First-principles data

According to PBEsol, the (100) surface of Al3Zr2 (Fdd2) (4.8 Å thick) has a computed energy band gap of 0.00 eV.
According to r2SCAN+D3(BJ), PtS6Se2 (C2/m) has a computed energy band gap of 0.85 eV.
At the HSEsol level, the (100) surface of AlNiTi2 (I4/mmm) (8.2 Å thick) shows a computed energy band gap of 0.00 eV.
At the SG4 level, the (10-11) surface of beta-Po (13.1 Å thick) shows a computed energy band gap of 0.00 eV. When bulk Po (β, simple rhombohedral, R-3m) is measured, the band gap is 0 eV (metallic, no gap).
According to GW (G0W0@r2SCAN), Br2Cl2MnNa2 (Pmm2) has a computed energy band gap of 5.70 eV.
According to r2SCAN+rVV10, the (10-10) surface of Al3MnSi2Zr3 (P-62m) (11.4 Å thick) has a computed energy band gap of 0.00 eV.
According to HSE06+D3, a sheet of LaFAt2 (R3m) (1 layer) has a computed energy band gap of 3.16 eV.
At the HISS level, the (001) surface of BiGeY (Cmcm) (10.4 Å thick) shows a computed energy band gap of 0.00 eV.
According to DSH, AlIn2N8Sc2Y3 (P2/m) has a computed energy band gap of 2.43 eV.
According to r2SCAN, ScZr2N3 (P-3m1) has a computed energy band gap of 0.00 eV.
At the r2SCAN-L level, the (11-20) surface of Cl4HNa5 (R-3m) (7.8 Å thick) shows a computed energy band gap of 3.67 eV.
At the HISS level, FLuO3Se (P2_1/m) shows a computed energy band gap of 6.21 eV.
According to HSEsol, MnCoGe (Pnma) has a computed energy band gap of 0.00 eV.
According to v2-sregTM, In2SbBi (I-42d) has a computed energy band gap of 0.00 eV.
According to HSE06, the (110) surface of InRh2Y3 (P4/mmm) (7.2 Å thick) has a computed energy band gap of 0.00 eV.
At the HISS level, the (110) surface of Co2MgNb (Fm-3m) (6.3 Å thick) shows a computed energy band gap of 0.00 eV.
At the r2SCAN level, a (110)-oriented slab of InNiPdY (ca. 9 Å thick) shows a computed energy band gap of 0.00 eV.
According to HSE06, a (110)-oriented slab of GaIr2W (thickness ≈ 10 Å, In substituted for the outermost Ga) has a computed energy band gap of 0.00 eV.
According to r2SCAN, the (11-20) surface of AgBa2Sr (R3m) (6.8 Å thick) has a computed energy band gap of 0.00 eV.
At the PBEsol+DMFT level, the (110) surface of FeIrRhSc (F-43m) (4.4 Å thick) shows a computed energy band gap of 0.00 eV.
According to MS-PBEl, the (010) surface of O4RhSb (P2_1/c) (9.2 Å thick) has a computed energy band gap of 0.72 eV.
According to HSE12s, Ce2InPt2 (P4/mbm) has a computed energy band gap of 0.00 eV.
According to HSE06+D3, La2GeI2 (C2/m) has a computed energy band gap of 0.71 eV.
According to PBEsol, the (110) surface of GdHg (Pm-3m) (15.7 Å thick) has a computed energy band gap of 0.00 eV.